Simulation summary

crystal & symmetry & functional & result & experimental value \\
\hline
hexagonal RbTaS3 & No. 186 & r2SCAN+rVV10 & E$_{form}$ -1.31 eV/atom & - \\
Ga$_2$SeS & Pnma & r2SCAN+D4 & minimum splitting between the top two valence bands near the VBM 0.99 eV; hole effective mass in the lightest direction 0.19 m_e; hole effective mass in the heaviest direction 2.28 m_e; energy separation to the next band at the valence band maximum 1.22 eV; avg. intralayer electron eff. mass 0.39 m_e & - \\
Ca2Cd2N & P-3m1 & PBE & V/N 23.3 Å3/atom & - \\
BaAuPb$_3$ & I4mm & r²SCAN & maximum phonon frequency ω$_{max}$ at the Gamma point (no NAC) 120 cm^-1; frequency of the lowest-lying optical mode 28 cm^-1; frequency of Ba vibrating in phase with its periodic images 53 cm^-1 & - \\
TaNbO$_4$Br$_2$ & Cm & derived from a calculation of effective masses (r2SCAN on HSE06+D3's structure, without spin-orbit coupling) & average in-plane electron effective mass (r2SCAN) 0.45 m_e & - \\
AgPbOBr & P4/nmm & r2SCAN+rVV10 & conduction-band effective mass 0.29 m_e & - \\
ZrOS & P213 & DD-r2SCANH with spin-orbit coupling & E$_g$^dir − E$_g$ (DD-r2SCANH) 0.73 eV & - \\
BaN & C2/m & HSE06 & E$_{form}$ -0.42 eV/atom & - \\
Sr$_2$Hg$_3$Pb & P3m1 & r²SCAN & density 9.13 g/cc; energy relative to competing phases 16 meV/atom; atomization energy per atom 1.86 eV/atom; D(E$_F$) 0.47 per eV per atom & - \\
Zr$_2$AlC MAX phase & - & r2SCAN+rVV10 & V/N 17.3 Å3/atom & - \\
BiNiSe2 & P4/nmm & r²SCAN & density 7.22 g/cc; energy relative to competing phases 156 meV/atom; atomization energy per atom 3.20 eV/atom; D(E$_F$) 0.62 per eV per atom & - \\
Li$_2$BaSrBi$_2$ & P$\bar{3}$m1 & r2SCAN+rVV10 & magnetization M 0.00 μB/atom & - \\
NaBrCl$_2$ & R$\bar{3}$m & r²SCAN & static dielectric constant κ 8.3 & - \\
metaboric acid & C2 & r²SCAN & E$_{form}$ -1.95 eV/atom & HBO2 (phase not stated): formation enthalpy = -794.25 kJ/mol, or -2.058 eV/atom (298.15 K) \\
zirconium digermanide & Cmcm & r²SCAN & magnetization M 0.00 μB/atom & - \\
Li$_2$RhPb & F$\bar{4}$3m & r²SCAN & density 8.33 g/cc; energy relative to competing phases -8 meV/atom; atomization energy per atom 3.19 eV/atom; D(E$_F$) 0.46 per eV per atom & - \\